Formula	System	Theory	Ionization potential [eV]
hafnium disulphide (HfS2)	neutral V_{Hf} defect in a sheet, 36-atom cell	revPBE	6.36